Simulation summary

* LaNiAuGe₂ in I4̄m2, #119: DFT-r2SCAN EFG V_zz (La) -0.01 ×10²¹ V/m², EFG V_zz (Au) -1.20 ×10²¹ V/m²
* Cs2TcBr6 in Fm-3m: r²SCAN with spin–orbit coupling magnetic anisotropy energy (MAE) 0.0057 meV per magnetic atom
* La3AuSiS7 in P63, 197Au Mössbauer spectrum: DFT-r2SCAN electric quadrupole splitting at the gold nucleus 3.79 mm/s, EFG V_zz (Au) 35.7 ×10²¹ V/m², η_Q(Au) 0.00
* chekhovichite (Bi₂Te₂O₅(TeO₃)₂), n-type conduction: DFT-HSE06 Seebeck coefficient at 300 K and a carrier concentration of 1e+18 cm⁻³ -592 uV/K, Seebeck coefficient at 300 K and a carrier concentration of 1e+19 cm⁻³ -394 uV/K, Seebeck coefficient at 300 K and a carrier concentration of 1e+20 cm⁻³ -204 uV/K, Seebeck coefficient at 300 K and a carrier concentration of 1e+21 cm⁻³ -51 uV/K
* Mn2CoPd in P4/mmm: r²SCAN with spin–orbit coupling MAE/V 0.20 MJ/m³, magnetic anisotropy energy (MAE) 0.023 meV per magnetic atom, magnetic anisotropy field H_K 0.26 T, dimensionless magnetic hardness (κ) 0.25, theoretical maximum energy product 358 kJ/m³
* Zr₂MoCo in P4/mmm, #123: r²SCAN with spin–orbit coupling Zr orbital moment for magnetization along the c axis -0.007 μ_B, orbital moment of Zr for a-axis magnetisation -0.009 μ_B
* SrIrGa in C2/m, #12, 193Ir Mössbauer spectrum: DFT-r2SCAN electric quadrupole splitting at the iridium nucleus -0.41 mm/s, EFG V_zz (Ir) -2.61 ×10²¹ V/m², η_Q(Ir) 0.31
* Mn₂CuAl₃ in P4/mmm, #123: r²SCAN with spin–orbit coupling Mn orbital moment for magnetization along the c axis 0.017 μ_B, orbital moment of Mn for a-axis magnetisation 0.013 μ_B
* SrCaCu₂O₄ in Amm2, #38: r²SCAN shifted to the HSE06 gap constringence 11
* Ti2GaN in P63/mmc: r²SCAN0 E_f -1.32 eV atom⁻¹
* kyawthuite (bismuth antimonate): revTPSS E_f -1.42 eV atom⁻¹
* Ga₂S₃ (gallium(III) sulfide) in Cm, #8: r²SCAN with spin–orbit coupling electrical conductivity per relaxation time σ/τ of the undoped material at 900 K 4.2e-05 ×10¹⁸ per Ω m s